{"formula": "Ba2YV2F11", "sg": "P3_2, #145", "xc": "r2SCAN+U", "net spin moment [μ_B/atom]": 0.00}